Calculated properties

When WMo2Ge6 in Fmmm is calculated with r²SCAN, the calculated band gap is 0.00 eV. We ran HSE06 on SnGeSe4 in P-42c and found that its volume is 29.9 Å³ per atom. When a zinc-for-gallium substitution (site 1 of 6) in InGa6P7 in No. 160 (1 in 18) is calculated with PBEsol (remark: doubtful: it relaxed to a cell whose proportions differ from the given one's by over 8%), the substitution energy is 0.76 eV. When a Sr2HfTe4(0 1 0) slab in No. 55 (19.7 Å film) is calculated with HSE06, the ionization potential is 4.74 eV.